Computed values

With r2SCAN ΔSCF on r2SCAN+rVV10 geometries, we obtain for a surface Ir atom (bonded to O and 9 Ir, and to Br of the adsorbate; 1.1 Å below the adsorbate-free surface's top heavy atom; one of 3 alike) beside reacted SiBr4 (split into Br2Si (on Ir and O) and 2 × Br (on Ir)) on Ir(111), with a quarter layer of O in fcc hollows (2×2) (coverage 0.98 per nm²) (remark: its lab check passed, but had no case like this; other products may be lower) an Ir 4f7/2 core-level binding energy (CLBE, Fermi-level reference, aligned to one measured peak) of 60.68 eV, an Ir 4f7/2 core-level shift with respect to the substrate line of -0.13 eV, an initial-state Ir 4f7/2 chemical shift referenced to the substrate signal of -0.11 eV and a relaxation contribution to the Ir 4f7/2 chemical shift with respect to the substrate peak of -0.02 eV.